| crystal | space group | case | theory | remark | result |
|---|---|---|---|---|---|
| HfZrO4 | Pc | B migration by the interstitial mechanism, an ordered alloy, path: the lowest for long-range travel along one line, charge -1 | DFT (r2SCAN) | not checked against measurements | migration barrier 1.50 eV |
| hexagonal Os (osmium) | P6_3/mmc, hexagonal | Co diffusion by exchange with a vacancy, on Os's site, paired with a vacancy of Os | RPBE on r2SCAN geometries | not checked against measurements | migration barrier within the (001) plane 2.67 eV; upper bound on the 3D migration barrier 2.79 eV; maximum saddle-point energy of the dopant-moving jumps, with the lowest dopant–vacancy pair as zero 1.89 eV; vacancy–solute binding energy, positive for attraction 0.13 eV |
| cubic TiC (titanium monocarbide) | Fm-3m, cubic | Zn diffusion by exchange with a vacancy, on C's site, paired with a vacancy of C | PBEsol on r2SCAN geometries | not checked against measurements; activation energies built on it missed their lab check | activation energy for migration in three dimensions 2.81 eV; maximum saddle-point energy of the dopant-moving jumps, with the lowest dopant–vacancy pair as zero 1.65 eV |
| Si adatom on Si-terminated fluorite CoSi2(111) | - | ideal cut, lowest-energy termination | DFT (r2SCAN) | this method missed its lab check on pure metals' adatoms; its lowest form is Si on Co's site plus Co adatom; this ideal face wouldn't be stable in equilibrium | migration barrier 0.96 eV; migration barrier counted from the lowest metastable state on its path 0.82 eV |
| Rh | Fm-3m | Rh migration by the vacancy mechanism, self-diffusion | optB86b-vdW on r2SCAN geometries | not checked against measurements | activation energy for migration in three dimensions 1.90 eV |
| trigonal W2C (tungsten semicarbide) | P-31m, trigonal | Ag diffusing interstitially | RPBE on r2SCAN geometries | not checked against measurements | migration barrier within the (001) plane 1.44 eV; upper bound on the 3D migration barrier 3.23 eV; dissolution energy of Ag at the rate-limiting saddle point (reference: bulk silver) 7.61 eV |
| diffusion of the Sc vacancy in bulk L12 Al3Sc | - | - | RPBE | not checked against measurements | migration energy 3.23 eV |
| alpha-aluminium oxide | R-3c, rhombohedral | migration of the Sc(Al)–Va(Al) pair, path: the lowest for long-range travel, charge -3 | DFT (r2SCAN) | not checked against measurements | migration barrier 2.48 eV |
| tetragonal Ti2CN | I4_1/amd, tetragonal | migration of the Co(Ti)–Va(Ti) pair, an ordered alloy | RPBE on r2SCAN geometries | not checked against measurements; activation energies built on it missed their lab check | activation energy for migration in three dimensions 3.36 eV; maximum saddle-point energy of the dopant-moving jumps, with the lowest dopant–vacancy pair as zero 1.89 eV |
| vacant Si site on the Os/Si-terminated (110) facet of OsSi (structure type CsCl) | - | ideal cut | DFT (r2SCAN) | this method missed its lab check on pure metals' adatoms; this ideal face wouldn't be stable in equilibrium; uses lower magnetic states in which it wasn't relaxed | barrier height for migration along the [001] direction 0.43 eV; Q∥ (E_f + Em) for diffusion parallel to [001], stoichiometric crystal at 300 °C 3.19 eV; migration energy barrier transverse to [001] 1.55 eV; activation energy for diffusion perpendicular to [001] (formation + migration), stoichiometric crystal at 300 °C 4.31 eV |
| hexagonal Ti5Si3 (pentatitanium trisilicide) | P6_3/mcm, hexagonal | Ti on Si's site paired with one Si vacancy | RPBE | the same calculation in r2SCAN missed its lab check on diffusion in compounds | Em along c 2.15 eV; c-axis diffusion activation energy Q, E_f + Em, stoichiometric composition at 300 °C 5.31 eV; migration energy along c, referenced to the lowest-energy metastable state on the migration path 2.09 eV |
| diffusion of the pair of substitutional S and a vacancy on Ni sites in bulk CsCl-type NiAl | - | - | RPBE | not checked against measurements | migration energy 2.48 eV |
| diffusion of the O self-interstitial along the Σ5 (210)[001] symmetric tilt grain boundary in rock-salt MgO | - | charge -2 | hybrid DFT (HSE06) | not checked against measurements; no finite-size charge correction | migration activation energy Ea,m parallel to [001] 0.16 eV; migration activation energy Ea,m parallel to [1-20] 1.79 eV; lowest-direction migration energy relative to bulk -0.17 eV |
| cubic PtAl2 (platinum dialuminide) | Fm-3m, cubic | Al on Pt's site paired with one Pt vacancy | DFT (PBEsol) | the same calculation in r2SCAN missed its lab check on diffusion in compounds; a lower path may exist | migration barrier 2.17 eV; diffusion activation energy Q, E_f + Em, stoichiometric composition at 300 °C 4.93 eV |
| vacancy on the bcc W(310) surface | - | in a larger cell of 156 sites, ideal cut | DFT (PBEsol) | the same calculation in r2SCAN missed its lab check on pure metals' adatoms | barrier height for migration along the [001] direction 2.08 eV; migration energy barrier transverse to [001] 2.77 eV |
| trigonal Ta2N (tantalum heminitride) | P-31m, trigonal | Ti diffusion by exchange with a vacancy, on Ta's site, paired with a vacancy of Ta | optB86b-vdW on r2SCAN geometries | not checked against measurements; activation energies built on it missed their lab check | migration barrier within the (001) plane 3.42 eV; upper bound on the 3D migration barrier 4.01 eV; maximum saddle-point energy of the dopant-moving jumps, with the lowest dopant–vacancy pair as zero 3.42 eV |
| tetragonal IrO2 (iridium dioxide) | P4_2/mnm, tetragonal | W diffusion by exchange with a vacancy, on Ir's site, paired with a vacancy of Ir | RPBE on r2SCAN geometries | not checked against measurements; a lower path may be missing; activation energies built on it missed their lab check | energy barrier for migration parallel to [001] 5.19 eV; maximum saddle-point energy of the dopant-moving jumps, with the lowest dopant–vacancy pair as zero 3.82 eV |
| hexagonal MoC (molybdenum monocarbide) | P-6m2, hexagonal | Ru diffusion by exchange with a vacancy, on Mo's site, paired with a vacancy of Mo | RPBE on r2SCAN geometries | not checked against measurements; activation energies built on it missed their lab check | energy barrier for migration parallel to [001] 3.24 eV; upper bound on the 3D migration barrier 3.54 eV; maximum saddle-point energy of the dopant-moving jumps, with the lowest dopant–vacancy pair as zero 1.96 eV |
| diamond-cubic germanium | - | Cr diffusing interstitially, path: the lowest for long-range travel, charge +1 | hybrid DFT (HSE06) | - | migration barrier 0.44 eV |
| diffusion of the interstitial Cu along the Σ3 (112)[1-10] symmetric tilt grain boundary in rock-salt TiN | - | - | DFT (r2SCAN) | not checked against measurements | migration activation energy Ea,m parallel to [1-10] 1.88 eV |
| diffusion of the Al vacancy in bulk RhAl | - | - | DFT (r2SCAN) | this method missed its lab check | migration energy 2.22 eV |
| orthorhombic MoN (molybdenum mononitride) | Pnma, orthorhombic | Ni diffusing interstitially, axes b < c < a | RPBE on r2SCAN geometries | not checked against measurements; the perfect host can distort, which makes this less sure | energy barrier for migration parallel to [010] 2.20 eV; activation energy for migration in three dimensions 2.54 eV; dissolution energy of Ni at the rate-limiting saddle point (reference: bulk nickel) 6.67 eV |
| fcc nickel | - | O diffusing interstitially, path: the lowest for long-range travel | DFT (PBEsol) | - | migration barrier 0.60 eV |
| tetragonal Ti2N (dititanium nitride) | P4_2/mnm, tetragonal | Au diffusing interstitially | RPBE on r2SCAN geometries | not checked against measurements | energy barrier for migration parallel to [001] 0.54 eV; activation energy for migration in three dimensions 1.94 eV; dissolution energy of Au at the rate-limiting saddle point (reference: bulk gold) 5.27 eV |
| 3C-carborundum | - | Co diffusing interstitially, path: the lowest for long-range travel, charge 0 | DFT (PBEsol) | not checked against measurements | migration barrier 2.70 eV; migration volume ΔVm = ∂Em/∂P 4.4 Å3; biaxial strain sensitivity of the activation energy for migration, (001) plane, tension positive, signed minimum over orientations -141 meV/%; dE_m/dε for in-plane biaxial strain, (001) plane (ε > 0 in tension, max. over orientations) -47 meV/%; minimum strain derivative of the migration barrier over orientations, uniaxial stress along [110] (tensile strain positive) -107 meV/%; upper limit over orientations of the slope of hopping barrier versus tensile strain, uniaxial loading along [110] 28 meV/% |
| BN | F-43m | C migration by the interstitial mechanism, path: the lowest for long-range travel, charge 0 | hybrid DFT (HSE06) | not checked against measurements | migration barrier 1.91 eV |
| β-trisilicon tetranitride | - | O diffusing interstitially, path: the lowest for long-range travel along one line, charge -2 | DFT (PBEsol) | not checked against measurements | migration barrier 0.45 eV |
| Mo | Im-3m | Cu migration by the vacancy mechanism, path: the lowest for long-range travel, on Mo's site, paired with a vacancy of Mo | DFT (r2SCAN) | - | migration barrier 1.42 eV |
| hexagonal TaSi2 (tantalum disilicide) | P6_222, hexagonal | Ni diffusion by exchange with a vacancy, on Si's site, paired with a vacancy of Si | RPBE on r2SCAN geometries | not checked against measurements; activation energies built on it missed their lab check | energy barrier for migration parallel to [001] 0.98 eV; upper bound on the 3D migration barrier 1.06 eV; maximum saddle-point energy of the dopant-moving jumps, with the lowest dopant–vacancy pair as zero 0.98 eV |
| Si adatom on Si/W-terminated W5Si3-type W5Si3(101) | - | ideal cut | DFT (PBEsol) | the same calculation in r2SCAN missed its lab check on pure metals' adatoms; another, rearranged cut of this plane is lower; this ideal face wouldn't be stable in equilibrium | barrier height for migration along the [-1-11] direction 1.66 eV; migration energy barrier transverse to [-1-11] 1.78 eV |
| tetragonal MoSi2 (moly disilicide) | I4/mmm, tetragonal | Ti diffusion by exchange with a vacancy, on Mo's site, paired with a vacancy of Mo | optB86b-vdW on r2SCAN geometries | not checked against measurements; a structure wasn't relaxed in its final electronic state; an upper bound; activation energies built on it missed their lab check | migration barrier within the (001) plane 5.80 eV; upper bound on the 3D migration barrier 8.44 eV; maximum saddle-point energy of the dopant-moving jumps, with the lowest dopant–vacancy pair as zero 4.31 eV |
| Al atom adsorbed on Al-terminated D022-Al3V(001) | - | ideal cut, lowest-energy termination | RPBE | the same calculation in r2SCAN missed its lab check on pure metals' adatoms; this ideal face wouldn't be stable in equilibrium | migration barrier 0.71 eV |